DFT results

CHf2N3Zr2 (P3m1) by GGA-PBEsol (remark: without LO-TO splitting) -> top zone-centre optical mode 690 cm^-1
Si2Ge3C (Imm2), +0.75% shear strain between [010] and [100] by GFN1-xTB (tight binding) (remark: without LO-TO splitting) -> top zone-centre optical mode 498 cm^-1
C2Hf3NbSi2 (P3m1) by PET-OMat-S (machine-learned potential) (remark: without LO-TO splitting) -> top zone-centre optical mode 601 cm^-1
LaNaO4V (P4/nmm) by PET-OMat-S (machine-learned potential) (remark: not the ground state; without LO-TO splitting) -> top zone-centre optical mode 888 cm^-1
AuN2SiTi4 (P-6m2) by HSE (remark: without LO-TO splitting) -> top zone-centre optical mode 596 cm^-1
Hg2SSe2Zn (Imm2) by r²SCAN (remark: without LO-TO splitting) -> top zone-centre optical mode 259 cm^-1
CdO4S (Cmcm) by PET-OMAD-S (machine-learned potential) (remark: without LO-TO splitting) -> top zone-centre optical mode 1193 cm^-1
BaCl6LaNa (P3) by r²SCAN (remark: without LO-TO splitting) -> top zone-centre optical mode 229 cm^-1